DFT results

| Crystal | Space group | System | Theory | Remark | Result |
|---|---|---|---|---|---|
| Fe1 Sb2 Zr6 | P-62m, No. 189 | substitutional Ti impurity at the Zr site (13-fold site), 8.33% Ti substitution | GGA-PBEsol | - | DOS within ~0.4 eV of E<sub>F</sub> 0.962 states/eV per atom |
| Lu1 Rh1 Sn1 | P31m, No. 157 | - | HSEsol | - | DOS within ~0.4 eV of E<sub>F</sub> 0.433 states/eV per atom |
| Ba3Bi4O12 | Im-3 | - | HSE06 hybrid DFT | - | DOS within ~0.4 eV of E<sub>F</sub> 0.065 states/eV per atom |
| Fe1 Rh2 S4 | I4<sub>1</sub>/amd, No. 141 | substitutional Cr impurity at the Fe site, on 1 of 4 sublattice sites | GGA-PBEsol | doubtful | DOS within ~0.4 eV of E<sub>F</sub> 0.516 states/eV per atom; spin polarization near E<sub>F</sub> 20.36 %; total spin magnetic moment of the cell 0.251 μ_B; max. atomic spin moment m<sub>s</sub> 2.192 μ_B |
| BaSi6 | Cmcm | - | GGA-PBEsol | - | DOS within ~0.4 eV of E<sub>F</sub> 0.315 states/eV per atom |
| Sc6As5Se | C2/m | - | r2SCAN meta-GGA | - | DOS within ~0.4 eV of E<sub>F</sub> 0.207 states/eV per atom |
| Co1 Cr1 Pt2 | P4/mmm, No. 123 | neutral Co vacancy defect, supercell of 32 atoms | GGA-PBEsol | doubtful | DOS within ~0.4 eV of E<sub>F</sub> 1.021 states/eV per atom; spin polarization near E<sub>F</sub> 76.81 %; total spin magnetic moment of the cell 10.4 μ_B; max. atomic spin moment m<sub>s</sub> 2.625 μ_B |
| Al1 Ga1 In4 Sb6 | C2, No. 5 | substitutional Sn impurity at the In site (site 1 of 4), 8.33% Sn substitution | r²SCAN+SOC | - | DOS within ~0.4 eV of E<sub>F</sub> 0.385 states/eV per atom |